{"formula": "amorphous (Al₂O₃)₀.₄₇₁(MgO)₀.₅₂₉", "xc": "r²SCAN with HSE06's shift", "remark": "a learned potential made the glass", "theoretical Tauc gap [eV]": 5.00, "real part of the refractive index at 633 nm": 1.654}
{"formula": "amorphous Si₄₂Sb₅Te₄₅S₈ (at.%)", "xc": "r²SCAN with HSE06's shift", "remark": "a learned potential made the glass; this method failed a lab check: Tauc gap, between like materials", "theoretical Tauc gap [eV]": 1.21}
{"formula": "amorphous Hf₀.₆Mg₀.₄O₁.₂₄₄N₀.₂₃₇", "xc": "r²SCAN with HSE06's shift", "remark": "a learned potential made the glass", "theoretical Tauc gap [eV]": 4.38, "real part of the refractive index at 633 nm": 2.069}
{"formula": "amorphous Si₀.₈₂Mg₀.₁₈O₁.₄₃₉N₀.₂₅₄", "xc": "r²SCAN with HSE06's shift", "remark": "a learned potential made the glass", "theoretical Tauc gap [eV]": 5.95, "real part of the refractive index at 633 nm": 1.577}